PbCdSSe (P-6m2), under 1.5 GPa
functional: PBE+D3(BJ)
volume: 30.5 Å³/atom

SnZr2O6 (C2)
functional: DFT-PBEsol
elastic Debye temperature: 173.8 K

Ti3Co3Ge2Si (P-6)
functional: DFT-r2SCAN
volume: 13.2 Å³/atom

InGa3Al2P2As4 (P1)
functional: HSE06@PBE
computed smallest direct gap: 1.814 eV